Calculated properties

r²SCAN run on ZrSiO4 in I41/amd, Y on Zr's site next to a vacancy of O finished: transition level above valence band (+1/-1) = 2.76 eV
HSE run on monoclinic hafnium(IV) oxide in No. 14, Al_Hf-Si_Hf associate finished: transition level above valence band (0/-1) = 1.00 eV, transition level below conduction band (0/-1) = 4.69 eV
HSE run on delafossite AgScO2, Mn_Sc center finished: transition level above valence band (+1/0) = 1.18 eV, transition level below conduction band (+1/0) = 2.34 eV, transition level above valence band (0/-1) = 2.13 eV, transition level below conduction band (0/-1) = 1.38 eV
r²SCAN with HSE06 band edges run on orthorhombic Li2PdO2 in No. 71, H_i center finished: transition level above valence band (+1/0) = 1.97 eV, transition level below conduction band (+1/0) = 1.22 eV, transition level above valence band (0/-1) = 2.42 eV, transition level below conduction band (0/-1) = 0.77 eV
r²SCAN with HSE06 band edges run on monoclinic Nb2O2(Se2O5)(SeO3)2 in No. 7, F_O center, site 2a at 0.59 0.1 0.33 finished: transition level above valence band (+1/-1) = 2.71 eV, transition level below conduction band (+1/-1) = 1.01 eV
r²SCAN with HSE06 band edges run on CsK2Ho(PO4)2 in P-3m1, F on O's site, site 2d at 1/3 2/3 0.92 (remark: 4f levels left out) finished: transition level above valence band (+1/-1) = 4.36 eV, transition level below conduction band (+1/-1) = 2.44 eV
HSE run on Be2Si2As3P in C2, Al on Si's site finished: transition level above valence band (0/-1) = 0.05 eV, transition level below conduction band (0/-1) = 1.56 eV
HSE run on orthorhombic BaP4Te2 in No. 62, O_P center, site 4c at 0.1 0.25 0.67 finished: transition level above valence band (+1/-1) = 0.77 eV, transition level below conduction band (+1/-1) = 0.93 eV
DD-RSH-CAM run on orthorhombic indium sesquiselenide in No. 44, Zr_In center finished: transition level above valence band (+1/0) = 1.44 eV, transition level below conduction band (+1/0) = 0.01 eV
r²SCAN with HSE06 band edges run on cubic ordered Mg0.125Zn0.875Se in No. 216, Ta_Mg center (remark: further charges may be stable) finished: transition level above valence band (+3/+2) = 0.59 eV, transition level below conduction band (+3/+2) = 1.90 eV, transition level above valence band (+2/+1) = 1.00 eV, transition level below conduction band (+2/+1) = 1.49 eV
r²SCAN with HSE06 band edges run on monoclinic Cd2P6O17 in No. 14, C_O center, site 2a at 0 0 0 (remark: By its imaginary polar vibration the perfect crystal would distort at 0 K, and these numbers are for the undistorted form) finished: transition level above valence band (-1/-2) = 4.96 eV, transition level below conduction band (-1/-2) = 1.48 eV
r²SCAN with HSE06 band edges run on monoclinic Ca2P2S6 in No. 14, As_S center, site 4e at 0.27 0.69 0.95 finished: transition level above valence band (+3/+2) = 0.43 eV, transition level below conduction band (+3/+2) = 3.79 eV, transition level above valence band (+2/+1) = 0.58 eV, transition level below conduction band (+2/+1) = 3.64 eV, transition level above valence band (+1/0) = 1.46 eV, transition level below conduction band (+1/0) = 2.76 eV